Computed values

crystal, case, theory, TS bond length of the new Ga-Si bond [angstrom], TS bond length of the new C-H bond [angstrom], saddle-point distance R(Ga···C) of the bond broken in the reaction [angstrom], saddle-point distance R(Si···H) of the bond broken in the reaction [angstrom], lower bound on the magnitude of the unstable-mode frequency at the transition state [cm-1]
H-Si(110) surface, "reaction Ga(CH3)3(g) + H* → Ga(CH3)2* + CH4(g) (exchange with a surface group; the two bonds swap partners) at a surface Si atom, cell area 1.25 nm²", r2SCAN+rVV10, 2.72, 1.57, 2.16, 1.94, 1231